Computed values

[HSE] 4H-germanium carbide, Al substitutional on Ge (AlGe) (site 2 of 2), doped at 1 in 16, biaxially strained by -2% in the (0001) plane (remark: doubtful): total spin magnetic moment of the cell = 0.000 Bohr magnetons, highest spin magnetic moment among all atomic sites = 0.000 Bohr magnetons